Simulation summary

compound  symmetry  case  theory  remark  result  experiment
AlSi5B23  P1  -  DFT-HSE06  -  calculated least direct gap 2.11 eV  -
Cs10CrO5(N3)5F  P1  -  r2SCAN+rVV10  -  shear modulus 5 GPa; Young's modulus 14 GPa  -
GaZrO4  I4/mcm  -  DFT-r2SCAN  the magnetic order is undecided  net moment 0.17 μB per atom  -
(110)-oriented Mo3Fe surface  Pm-3n  -  DFT-PBEsol  -  surface energy 3.38 J/m²  -
Cu2CoSe3  P-3  -  r2SCAN+rVV10  -  energy of formation -0.25 eV per atom  -
Mg2Al2O5  Amm2  -  DFT-r2SCAN  -  calculated band gap 5.60 eV  -
(111)-oriented Nb4Mo2AlBi surface  Pmmm  -  DFT-r2SCAN  -  work function 3.76 eV  -
(105)-oriented Ti2RuCu2 surface  I4/mmm  -  DFT (LDA)  -  surface energy 2.47 J/m²  -
iron trifluoride (FeF3)  P6/mmm  -  r2SCAN+U  -  energy of formation -2.62 eV per atom  FeF3 (trigonal, R-3c): formation enthalpy = -1042 kJ/mol, or -2.7 eV/atom
NaCo2N2  P-3m1  -  DFT-r2SCAN  -  density 5.15 g/cm³; cohesive energy 4.00 eV/atom; states at Fermi level 0.473 per eV per atom  -
Li2AgVO4  Pmn21  -  HSEsol  -  calculated band gap 3.94 eV  -
MnFe5B3  Cmcm  -  DFT-r2SCAN  -  volume 9.4 Å³ per atom  -
NiFe2O4  I212121  -  DFT-HSE06  -  largest atomic moment 4.01 μB; magnetisation 0.32 T; lead of parallel spins over the best other order -176 meV per magnetic atom  NiFe2O4 (inverse spinel, Fd-3m): ordered moment = 4.73 μB (for Fe, octahedral B site, neutron diffraction); NiFe2O4 (spinel, Fd-3m): saturation magnetisation = 0.339 T (298 K)
ScAlO3 perovskite  Pnma  (112) surface  DFT-r2SCAN  -  ionization potential 6.84 eV  -
Co6Pd3C  Fmmm  -  DFT-r2SCAN  -  bulk modulus 190 GPa  -
Mn2Sc2Se5  C2/m  -  r2SCAN+rVV10  -  density 4.99 g/cm³; energy above competing phases 33 meV/atom; cohesive energy 4.68 eV/atom  -
Ag2RhSiSe5  C2/m  -  r2SCAN+rVV10  -  volume 21.9 Å³ per atom  -
RuTeS  P21/c  -  r2SCAN+rVV10  -  energy of formation -0.49 eV per atom  -
Ba2PI  R-3m  -  DFT-r2SCAN  -  density 4.40 g/cm³; energy above competing phases -89 meV/atom; cohesive energy 3.89 eV/atom  density = 4.48 g/cm³ (anti-α-NaFeO2 type)
RbEuS2  R-3m  (10-14) surface  DFT-r2SCAN  -  work function 4.50 eV  -
Zn2InO4  P-1  -  r2SCAN+rVV10  -  volume 12.8 Å³ per atom  -
SrCd2Sb2  P-3m1  (01-11) surface  r2SCAN+rVV10  -  surface energy 0.47 J/m²  -
GeSi3O8  P3221  -  DFT-r2SCAN  -  density 3.07 g/cm³; energy above competing phases 22 meV/atom; cohesive energy 6.08 eV/atom  -
K3NaGe2Si2  Pnma  -  DFT-r2SCAN  -  volume 31.5 Å³ per atom  -